DFT results

Hf$_3$BN$_5$ (space group P4/ncc); DFT (r2SCAN); density: 11.33 g/cm³; energy above competing phases: 240 meV/atom; cohesive energy: 6.99 eV/atom
scandium gallium oxide (ScGa$_3$O$_3$) (space group C2/m); DFT (r2SCAN); density: 5.04 g/cm³; energy above competing phases: 57 meV/atom; cohesive energy: 5.09 eV/atom; states at Fermi level: 0.05 per eV per atom